MgScPt₄Si₂ in No. 38 | mBEEF | density of states within about 0.4 eV of the Fermi level: 0.290 states/eV per atom
TaCo₄Ag in No. 216, neutral O interstitial (Oᵢ), 24 atoms per supercell, pure elements as reference | optB86b-vdW (remark: doubtful: it includes the strain energy of another functional's geometry) | defect formation energy: -1.05 eV